Mg3Hf2 (R-3m) | MS0 | electronic density of states near the Fermi level (within about 0.2 eV) 0.516 states/eV per atom
rutile GeO<sub>2</sub>, Li<sub>Ge</sub> defect, substituted fraction x = 1/8 | HSE06 | theoretical largest E<sub>g</sub> near the Fermi energy 2.370 eV | theoretical occupied-unoccupied gap 0.000 eV | net spin magnetization integrated over the cell 3 μB | largest on-site spin moment 0.466 μB; vs experiment: undoped GeO2 (rutile, P42/mnm): band gap 4.6 eV
CsK<sub>2</sub>AsO<sub>4</sub> (100) (I-42m), slab thickness = 9.6 Å | HSE03 (remark: doubtful: it includes the strain energy of another functional's geometry) | surface energy 0.35 J/m²
Fe<sub>4</sub>Pt (I4/m) | r2SCAN | electronic density of states near the Fermi level (within about 0.4 eV) 0.524 states/eV per atom | spin polarisation in the vicinity of the Fermi level -51.51 % | largest on-site spin moment 2.971 μB
Ca<sub>2</sub>IrPd<sub>3</sub>Ga<sub>4</sub> (C222) | r²SCAN+SOC | electronic density of states near the Fermi level (within about 0.4 eV) 0.406 states/eV per atom
InBiTe<sub>2</sub> (11-20) (R3m), slab thickness = 8.8 Å | LDA (remark: doubtful: it includes the strain energy of another functional's geometry) | surface energy 0.42 J/m²
Ba2AgCu (R3m) | PBEsol | bulk elastic modulus 18 GPa
FeSi (Pm-3m), As substituting for Si, 1 in 16 | PBEsol | electronic density of states near the Fermi level (within about 0.4 eV) 0.622 states/eV per atom
In<sub>3</sub>SbTe<sub>2</sub> (100) (Immm), slab thickness = 4.3 Å | r2SCAN (remark: doubtful) | electron work function 4.57 eV
Zr<sub>3</sub>Hf<sub>2</sub>TiGeSi<sub>2</sub> (Amm2) | r2SCAN | average volume per atom 18.9 Å³ per atom
VMo<sub>2</sub> (P2<sub>1</sub>/m) | PBEsol | Debye temperature from elastic constants 459.6 K
Rb<sub>2</sub>Sc<sub>2</sub>Bi<sub>2</sub>Se (I4/mmm), O<sub>i</sub><sup>0</sup> defect, supercell of 35 atoms | PBEsol | electronic density of states near the Fermi level (within about 0.4 eV) 0.257 states/eV per atom
δ3-MoN, Re<sub>Mo</sub> defect (site 1 of 2), substituted fraction x = 1/16 | WC | electronic density of states near the Fermi level (within about 0.4 eV) 0.376 states/eV per atom
TaN (I4<sub>1</sub>md) | MS0 | theoretical direct band gap 0.991 eV
MoFe2Pt3 (P4/mmm), (101) surface, 10.5 Å film | r2SCAN | surface energy 2.35 J/m²
CdHgO<sub>2</sub> (11-20) (R-3m), slab thickness = 3.5 Å | TPSS | theoretical energy band gap 1.59 eV
CsBF<sub>4</sub> (010) (Pnma), slab thickness = 8.7 Å | LDA | theoretical energy band gap 6.75 eV
1T-PtSe2 (P-3m1), Rh substituting for Pt, 1 in 9 | r²SCAN+D3(BJ) | lattice parameter a 3.736 Å | unit-cell edge length c 5.097 Å | mean dopant–neighbour distance over the 6 closest atoms 2.483 Å | change in average atomic volume -2.281 %
HfZrTi<sub>2</sub>As<sub>2</sub> (I4mm), As<sub>Zr</sub><sup>0</sup> defect, supercell of 30 atoms | r2SCAN | average nearest-neighbor outward relaxation at the defect site 0.032 Å | maximum atomic displacement in the host lattice 0.065 Å
Ba<sub>2</sub>ZnGa<sub>3</sub>Al<sub>4</sub> (C222), Cd<sub>Ga</sub> defect (5-fold site), substituted fraction x = 1/9 | PBEsol | electronic density of states near the Fermi level (within about 0.4 eV) 0.321 states/eV per atom
YAlGeO<sub>5</sub> (Pbam), Cd<sub>Al</sub> defect, substituted fraction x = 1/4 | HSE06 (remark: doubtful: a hybrid seldom loses a moment, so this one has probably kept a false state from its start) | theoretical largest E<sub>g</sub> near the Fermi energy 4.311 eV | theoretical occupied-unoccupied gap 0.000 eV | net spin magnetization integrated over the cell 0.000 μB | largest on-site spin moment 0.000 μB
Ga<sub>2</sub>S<sub>2</sub>Te, As<sub>Te</sub> defect in a sheet, substituted fraction x = 1/12 | rev-vdW-DF2 | electron work function 5.28 eV
UB12 (Fm-3m), (001) surface, 7.4 Å film | HSE06 (remark: doubtful: it includes the strain energy of another functional's geometry) | surface energy 4.32 J/m²
CaFe2Al3 (Cmcm) | HSE12s | electronic density of states near the Fermi level (within about 0.4 eV) 0.306 states/eV per atom | spin polarisation in the vicinity of the Fermi level -2.54 % | largest on-site spin moment 2.803 μB